Computed values

Task: estimate the CCSD(T)//PBE0-D3(BJ) result for the gas-phase reaction Sn(acnac)2 → Sn(acnac) + acnac (acnac: 4-methylamino-3-penten-2-onato) (remark: not checked against measurements).
Answer: bond dissociation enthalpy at 298 K 328.8 kJ/mol

Q: What does ωB97M(2)//PBE0-D3(BJ) give for the gas-phase reaction Mg(hfac)2 → Mg(hfac) + hfac (hfac: hexafluoroacetylacetonato) (remark: not checked against measurements)?
A: The bond dissociation enthalpy at 298 K is 539.1 kJ/mol.

Task: estimate the PBE0-D3(BJ) result for the gas-phase reaction SbMe2(OH) → SbMe2 + OH (remark: not checked against measurements).
Answer: bond dissociation enthalpy at 298 K 336.1 kJ/mol and reaction entropy at 298 K and 1 bar 147 J/(mol K)

Task: estimate the PBE0-D3(BJ) result for the gas-phase reaction Si(NMe2)3(OMe) → Si(NMe2)2(OMe) + NMe2 (remark: not checked against measurements).
Answer: bond dissociation enthalpy at 298 K 396.4 kJ/mol and reaction entropy at 298 K and 1 bar 210 J/(mol K)